First-principles data

Crystal	Space group	System	Functional	Remark	Result
Tl₂CuVSe₄	P2/c	-	r²SCAN+rVV10	-	bulk elastic modulus 26 GPa
Nb3WCrSiB2	Fmm2	-	LDA	-	net magnetization 0.00 μB/atom
Fe₇Ni₈Ge₈	F4̄3m	-	r2SCAN	-	shear modulus 50 GPa; modulus of elasticity in tension 133 GPa
Pd₅AgAu₃In	P4/mmm	-	r2SCAN	-	heat of formation -0.26 eV atom⁻¹
Ni₄Mn₄Ti₇TaO₂₄	R3	-	r2SCAN	the magnetic order is undecided	net magnetization 0.07 μB/atom
double perovskite Ca₂AlNbO₆	-	(100) surface plane	r2SCAN	-	γ_surf 1.52 J/m2
Ti₂MnCo₃	R3̄m	(101̄1) surface plane	r2SCAN	-	γ_surf 2.55 J/m2
NaLiSn3O7	P-1	-	G0W0 with spin-orbit coupling	-	computed VBM–CBM gap 4.80 eV
Y₃Ga₃Al₂O₁₂ garnet	-	-	HSE06	-	computed minimum vertical gap between the valence and conduction bands 5.74 eV; bandgap calculated with spin–orbit coupling (SOC) 5.72 eV
BeMoO₄	I4̄	-	r2SCAN	-	r2SCAN-calculated ε_inf 2.52
Cs₂TiTe₃	Cmcm	-	r²SCAN+rVV10	-	heat of formation -1.15 eV atom⁻¹
TiW₄	I4/mmm	(105) surface plane	r2SCAN	-	γ_surf 3.21 J/m2